Computed values

TaW (Cmmm, #65)
functional: GGA-PBEsol
remark: doubtful: it includes the strain energy of another functional's geometry
ΔE$_f$: -0.05 eV per atom